Q: What does HSE06 give for Ba₂Na₂SeSF₂ (Imma)?
A: The enthalpy of mixing ΔH_mix from the P4/nmm end members BaNaSeF and BaNaSF is 2.959 meV atom⁻¹.